Calculated properties

PBEsol run on In4Co4BiSb3 [P-43m, #215], under uniaxial strain of -1% in the [110] direction finished: volume per atom = 19 Å3/atom
HSE06 run on Mg2ZnCdHf2O8 [Imm2, #44] finished: volume per atom = 12 Å3/atom
r2SCAN+D3(BJ)-ATM+SOC run on Rb2NaKH4 [Cmmm] finished: volume per atom = 22 Å3/atom
r2SCANh+SOC run on Ag2HgSiSe4 [Pmn21, #31] finished: volume per atom = 26 Å3/atom